Calculated properties

1. reaction Al(iPr-amd)* → Al* + iPr-amd* on Al/Ni-terminated NiAl(110), iPr-amd: N,N'-diisopropylacetamidinate: harmonic transition-state theory on r2SCAN+rVV10//rev-vdW-DF2 (remark: the same calculation in rev-vdW-DF2 missed its lab check on barriers) log₁₀ of the forward rate constant k_f (s⁻¹) at 200 °C -13.7, log₁₀ of the forward rate constant k_f (s⁻¹) at 300 °C -9.3, log₁₀ of the forward rate constant k_f (s⁻¹) at 400 °C -6.2, log₁₀(k_−1/s⁻¹), reverse step, per site with θ = 1 for each reacting adsorbate, T = 300 °C 4.8
2. a-SiO2 functionalized with OH at 4.1 groups/nm², C atom (in C12H33HfN4; bonded to 3 H and N; C-N 1.48 Å) of reacted Hf(NEtMe)4 (turned into C12H33HfN4 (with H from the slab, on O)), coverage 0.69 × 10¹⁴ cm⁻²: r2SCAN+rVV10 (remark: one small patch, and a learned potential made the glass; the surface is metastable, as it has a lower form; other products may be lower) d_C-H 1.09 Å, height relative to the topmost heavy atom of the surface before adsorption -1.5 Å
3. Si(100)-2×1 with the dangling bond of every dimer atom saturated by one Cl, etch step (*Si)2(*SiCl)Si• + NF3(g) → (*Si)2(*SiCl)SiF + NF2(g) (the dangling bond taking F from NF3), simulation box with 1.18 nm² in-plane area: HSE06-D3(BJ)//r2SCAN+rVV10 (remark: this method missed its lab check on barriers; semilocal DFT tends to lower or remove radicals' barriers) E_act (adsorbed reactants → TS) 0.26 eV, E_TS (relative to separated reactants) 0.13 eV, backward barrier from the surface-bound products 3.36 eV, maximum energy increase from any state to any later state along the reaction path, counting desorption 0.26 eV
4. Si2H6 on β-Si3N4(0001) with 6.0 F and 6.0 NH per nm², undissociated, 0.67 molecules/nm²: r2SCAN+rVV10 shortest nonbonded H···H distance between adsorbate and surface 2.12 Å, maximum adsorption-induced Si–Si bond length change 0.004 Å, largest Δd(Si-H) on adsorption 0.003 Å
5. am-In2O3, O atom (bonded to 4 In; to 3 In without the defect; 2.56 Å from the defect) at interstitial H (charge -1; as H on metal; nearest metals In at 1.9 Å, In at 2.0 Å, In at 2.8 Å, In at 2.8 Å and In at 3.1 Å): HSE06 on r2SCAN geometries (remark: such values missed their lab check; a learned potential made the glass; usually not the lowest form at this charge; includes a lasting rearrangement of the glass) ¹⁷O quadrupole coupling C_Q (eQV_zz/h) 4.00 MHz
6. wurtzite AlN (space group P63mc), Ag on Al's site, charge -2, no free-carrier scattering, 1e20 defects/cm³: r2SCAN + T-matrix and Boltzmann transport (remark: this method missed its lab check on dopants that give free carriers) average phonon-defect scattering rate at 2 THz due to the mass difference only 1.4 ns⁻¹, average phonon-defect scattering rate at 3 THz due to the mass difference only 11 ns⁻¹, average phonon-defect scattering rate at 4 THz due to the mass difference only 90 ns⁻¹, average phonon-defect scattering rate at 6 THz due to the mass difference only 170 ns⁻¹, average phonon-defect scattering rate at 8 THz due to the mass difference only 59 ns⁻¹, average phonon-defect scattering rate at 12 THz due to the mass difference only 67 ns⁻¹
7. the reaction MoO2(CH3C(O)CC(CH3)O)(acac)* → MoO2(acac)* + CH3C(O)CC(CH3)O* on Mo(110), acac: acetylacetonate: harmonic transition-state theory on RPBE//rev-vdW-DF2 (remark: close to its periodic image, so may depend on the cell's size; the barrier may be too low, as DFT didn't follow the whole path; the barrier may be far too high, as the path may not begin at the reactant's lowest pose) log₁₀ of the forward rate constant k_f (s⁻¹) at 200 °C 10.9, log₁₀ of the forward rate constant k_f (s⁻¹) at 300 °C 11.4, log₁₀ of the forward rate constant k_f (s⁻¹) at 400 °C 11.7
8. monoclinic hafnium oxide (space group #14), Cd atom occupying a Hf lattice site, charge -2, atom: Hf with 7 O at 1.95 to 2.30 Å, 3.9 Å from the defect: PBEsol ΔSCF on r2SCAN geometries (remark: such values missed their lab check, which had only other elements; the frozen core may make Hf's shifts 10 to 20% too large) E_B(Hf 4f) − E_B(Hf 4f, perfect crystal) -0.57 eV
9. clean (100) surface of TiN, tricarbonyl(trimethylenemethane)ruthenium adsorbed on a full inhibitor layer of 3-hexyne (bound by hexyne → C6H9* + ½ H2; 2.8 per nm²), lateral cell area 1.78 nm², under 10 Pa of gas: transition-state theory on r2SCAN+rVV10 (remark: not checked against measurements; its electronic state is in doubt; with estimated vibrations) log10(equilibrium coverage) of the molecularly adsorbed species at 250 °C, as a fraction of sites and with reactions neglected -9.4
10. CH3CHC(O)CHCHCHCH/Ir(111): RPBE//rev-vdW-DF2 (remark: the same calculation in rev-vdW-DF2 missed its lab check) E_form (ref. CH4(g), H2O(g), H2(g)) 8.59 eV
11. polar orthorhombic (Pca21) ZrO2 with Y on 12.5% of the cation sites and compensating vacancies on 3.12% of the O sites, (111) film at 0% biaxial strain, one quasi-random Zr28Y4O62 cell, single domain, axis 1 the long one and 3 along the polarization as counted from fluorite: DFT (PBEsol) (remark: not checked against measurements; a more distorted form of the stress-free polar phase is lower) C44 66 GPa, C55 64 GPa, C66 94 GPa
12. SiMe3Cl adsorbed on chlorinated rutile TiO2(110), with 2.6 terminal Cl and 2.6 bridging Cl per nm², undissociated, 0.87 molecules/nm²: r2SCAN+rVV10 (remark: not checked against measurements; depends on the slab's thickness) adsorption energy (negative if bound) -0.80 eV
13. H at a subsurface interstitial site of Rh(100), areal hydrogen concentration 1.7 nm⁻², lowest-energy configuration with the atom in the first 2.15 Å below the surface: rev-vdW-DF2 vibrational wavenumber of H in the frozen host (lowest of its three modes) 650 cm⁻¹, second lowest of the three H normal-mode frequencies in a rigid host 654 cm⁻¹, highest of three vibrational eigenfrequencies with only the H atom free to move 655 cm⁻¹
14. gaseous MgCp2(py), py: pyridine: PBE0-D3(BJ) d_min(Mg-C), central atom to ligand 2.380 Å, longest Mg-C bond length, centre to ligand 2.470 Å, distance from the central Mg to the ligand N atom 2.209 Å, IAO partial charge of the central Mg atom 1.74 e, atoms-in-molecules (AIM) charge of the central Mg atom 1.73 e
15. zinc oxide, As atom occupying a Zn lattice site, in the q = +3 charge state: r2SCAN meta-GGA (remark: such values missed their lab check, which had only other elements) initial-state E_B(defective) − E_B(pristine) for Zn 2p, averaged over 3 atoms 3.3 Å from the defect center 1.57 eV, initial-state E_B(defective) − E_B(pristine) for Zn 2p, averaged over 9 atoms 3.4 Å from the defect center 1.56 eV
16. O vacancy near the SiO2/polar-GaN interfaces, 3.6 Å into amorphous SiO2 from interface 1 (Ga face, (0001), of GaN), site bonded to 2 Si: TASK (remark: one site in one model; a metastable level in HSE06; a nearby site is lower; a lower state of another sort isn't counted; the same calculation in HSE06 missed its lab check) thermodynamic charge transition level ε(+1/0) referenced to the GaN valence band maximum 1.59 eV
17. initially bare Si0.5Ge0.5(100), with buckled dimers (p(2×2)), after adsorbing 6.5 HCl per nm², removal of one surface atom as GeH(g), periodic surface cell, 1.23 nm² in area: rev-vdW-DF2//r2SCAN+rVV10 (remark: not checked against measurements; a rebuilt layer, which a real surface needn't reach; an upper bound; one random arrangement of the alloy) ΔE_rem (minimum over sites found, any ligands supplied by the surface) 4.37 eV
18. wurtzite AlN co-doped with Mg (6.25% of cation sites) and W (2.08% of cation sites), zero pressure, one Al44Mg3WN48 SQS, single-domain state: HSE06 hybrid DFT (remark: the same calculation in r2SCAN+rVV10 missed its lab check) d33 6.7 pm/V, d31 -2.6 pm/V, d15 -2.6 pm/V, d33,f of a substrate-clamped film along the c axis 4.99 pm/V
19. an isolated pair of neutral Cd and Cs atoms, lowest electronic state found, head-on collision, by centre-of-mass energy: scalar-relativistic CCSD(T) (remark: not checked against measurements) classical turning point at 1000 eV 0.737 Å, classical turning point at 3000 eV 0.530 Å
20. dissociation step *Al(CH3)F → *AlF + *CH3 on the (110) facet of IrAl terminated by both Al and Ir: rev-vdW-DF2 (remark: this method puts whole depositions too far uphill) ΔE_rxn (species adsorbed separately) 0.06 eV
21. amorphous InGaZnO4, O atom (neighbours Zn at 2.02 Å (which has 3 O), Zn at 2.03 Å (4 O), In at 2.16 Å (6 O), In at 2.17 Å (6 O); 2.52 Å from the defect) at an O vacancy (charge 0; the missing O was bonded to 1 Ga and 2 Zn; nearest metals Ga at 1.5 Å, Zn at 1.5 Å, Zn at 2.2 Å, Ga at 3.2 Å and Ga at 3.6 Å): LAK ΔSCF on r2SCAN geometries (remark: not checked against measurements; a learned potential made the glass) ΔBE(O 1s) relative to the O mean in the defect-free film -0.50 eV
22. reaction Ti(CH3C(CH2)CH3)(N(CH3)2)2Cl* → Ti(N(CH3)2)2Cl* + CH3C(CH2)CH3* on Al-terminated Al3Ti(110): harmonic transition-state theory on RPBE//rev-vdW-DF2 log₁₀ of the forward rate constant k_f (s⁻¹) at 200 °C 11.3, log₁₀ of the forward rate constant k_f (s⁻¹) at 300 °C 11.8, log₁₀ of the forward rate constant k_f (s⁻¹) at 400 °C 12.2, log₁₀(k_−1/s⁻¹), reverse step, per site with θ = 1 for each reacting adsorbate, T = 300 °C -1.2
23. anatase cell of 8 TiO2 units with 2 Ga and 1 Mo occupying Ti positions, most stable arrangement identified, unstressed, Cm (No. 8), ideal anatase frame with a ≤ b, mechanically clamped monodomain at 0 K: DFT-LDA (remark: the same calculation in r2SCAN+rVV10 missed its lab check) ⟨ε_s⟩ 31.8, total (electronic + ionic) dielectric constant along a 36.6, static dielectric tensor component ε_bb 37.0, zero-frequency relative permittivity for E ∥ c 21.7
24. elementary step CH3CHCH2* + O* → CH2CHCH2* + OH* on Cu(111): harmonic transition-state theory on RPBE//rev-vdW-DF2 log₁₀(k_−1/s⁻¹), reverse step, per site with θ = 1 for each reacting adsorbate, T = 300 °C 9.3
25. the reaction cyclo[CH2CH2CH2CHCHCH]* → chd* + H* on Ni(111), chd: 1,3-cyclohexadiene: RPBE//rev-vdW-DF2 (remark: not checked against measurements) ΔE_rxn (species adsorbed separately) 0.13 eV
26. gas-phase reaction ScCp2(OiPr) → ScCp2 + OiPr: ωB97M-V//PBE0-D3(BJ) (remark: not checked against measurements; unsure, as CCSD(T) disagrees) bond dissociation enthalpy at 298 K 439.2 kJ/mol, Gibbs energy change on reaction at 298 K and 1 bar 381 kJ/mol, Gibbs energy change on reaction at 500 K and 1 bar 340 kJ/mol, Gibbs energy change on reaction at 700 K and 1 bar 299 kJ/mol
27. freestanding Hf0.5Zr0.5O2 membrane with (011) faces and 8 cation layers, derived from the polar oIII polymorph (Pca2_1), spontaneous polarization along c, Hf/Zr/Hf/Zr plane sequence, 4 H2O/37 Å² adsorbed on each face, 1 H⁺/37 Å² shifted from the + face to the − face: r2SCAN+rVV10 (remark: not checked against measurements) Δd_7,8/d_bulk (cation layers counted from the positive-polarization face) -3.9 %
28. RuCl + Cl⁻ channel of DEA to gaseous RuCl2: B2GP-PLYP-D3(BJ)//ωB97X-D3(BJ) (remark: not checked against measurements) thermochemical reaction threshold ΔE(0 K) 0.41 eV
29. amorphous ternary oxide containing indium and zinc in a mole ratio of 2 to 1, O atom (bonded to 3 In and 1 Zn; 2.47 Å from the defect) at interstitial H (charge -1; as H on metal; nearest metals Zn at 1.7 Å, In at 2.0 Å, Zn at 2.7 Å, In at 2.8 Å and In at 3.2 Å): r2SCAN meta-GGA (remark: not checked against measurements; a learned potential made the glass; usually not the lowest form at this charge; without the cell's charged background, about 0.2 eV higher per unit of positive charge; with the core hole its sign may differ) O 1s BE shift (initial state only) vs. mean O BE of the defect-free film 0.03 eV, O 1s binding energy shift in the initial-state approximation, relative to the same atom without the defect 0.00 eV
30. amorphous Al2O3 with 7.2 OH per nm², bis(tert-butylimido)bis(dimethylamido)molybdenum adsorbed on a full inhibitor layer of bis(dimethylamino)dimethylsilane (bound by SiMe2(NMe2)2 + H* → SiC4H12N* + C2H7N; 1.8 per nm²), less one molecule per cell,, 1.11 nm² cell: transition-state theory on rev-vdW-DF2//r2SCAN+rVV10 (remark: not checked against measurements; crowded by its periodic images; it binds more strongly between the inhibitors; one patch of a glass that a learned potential made; rates may be too high at low temperature; the slab has a lower form; with estimated vibrations) Arrhenius activation energy of molecular desorption at 250 °C 0.99 eV, common logarithm of k_des in s⁻¹ for the molecularly adsorbed species leaving intact at 150 °C 7.9, common logarithm of k_des in s⁻¹ for the molecularly adsorbed species leaving intact at 250 °C 10.2, common logarithm of k_des in s⁻¹ for the molecularly adsorbed species leaving intact at 350 °C 11.7
31. tetragonal (P42/nmc) phase of Hf0.5Zr0.5O2 doped with Ca on 6.25% of cation sites, with 3.12% of the O sites vacant for charge compensation, epitaxially strained to the (001) plane of the polar phase at -2% biaxial strain, in its own lowest-energy orientation, single Hf15Zr15Ca2O62 SQS: DFT-LDA (remark: not checked against measurements; the tetragonal cell is distorted, and is tetragonal only on average) calculated band gap (counting any defect levels) 3.9 eV
32. p(2×2) asymmetric-dimer reconstruction of clean Ge(100), C atom (in CH3AlCl; bonded to 3 H and Al) of reacted AlMe2Cl (split into CH3AlCl (on Ge) and CH3 (on Ge)), coverage 0.78 × 10¹⁴ cm⁻²: r2SCAN ΔSCF on r2SCAN+rVV10 geometries (remark: not checked against measurements; other products may be lower) C 1s CLS (reference: C bonded to 3 H and Al in AlMe2Cl gas) -2.15 eV, initial-state part of the C 1s shift (relative to C bonded to 3 H and Al in gaseous AlMe2Cl) -0.17 eV, final-state (screening) part of the C 1s shift (relative to C bonded to 3 H and Al in gaseous AlMe2Cl) -1.98 eV